{"formula": "Hf5Fe4Zn", "sg": "#123", "xc": "r²SCAN", "ΔEf [eV atom⁻¹]": -0.14}
{"formula": "RhCo8", "sg": "#139", "xc": "r²SCAN", "ΔEf [eV atom⁻¹]": -0.02}
{"formula": "TaIr3", "sg": "#166", "xc": "r²SCAN", "ΔEf [eV atom⁻¹]": -0.74}
{"formula": "V3S2", "sg": "#139", "case": "2D sheet, layer number N = 1", "xc": "r2SCAN+rVV10", "ΔEf [eV atom⁻¹]": -0.83}
{"formula": "SrScSn", "sg": "#129", "xc": "PBEsol", "ΔEf [eV atom⁻¹]": -0.61}
{"formula": "BaCa3Rh8In4", "sg": "#166", "xc": "r²SCAN", "ΔEf [eV atom⁻¹]": -0.37}
{"formula": "UCuGa", "sg": "#194", "xc": "PBEsol", "ΔEf [eV atom⁻¹]": -0.06}
{"formula": "Co2Ni2GeSi3", "sg": "#42", "xc": "PET-OMat-S (machine-learned potential)", "remark": "doubtful: it relaxed to a cell whose proportions differ from the given one's by over 8%", "ΔEf [eV atom⁻¹]": -0.35}
{"formula": "Hf2S3", "sg": "#148", "xc": "r2SCAN+SOC", "remark": "doubtful: it includes the strain energy of another functional's geometry", "ΔEf [eV atom⁻¹]": -1.74}
{"formula": "SrCa2Ga2", "sg": "P4/mbm", "xc": "r²SCAN", "remark": "doubtful: it includes the strain energy of another functional's geometry", "ΔEf [eV atom⁻¹]": -0.37}
{"formula": "Ti2V2CN3", "sg": "#166", "xc": "MACE-MPA-0 (machine-learned potential)", "ΔEf [eV atom⁻¹]": -1.19}
{"formula": "Fe7GaAl4", "sg": "P-3m1", "xc": "PET-OMat-S (machine-learned potential)", "ΔEf [eV atom⁻¹]": -0.23}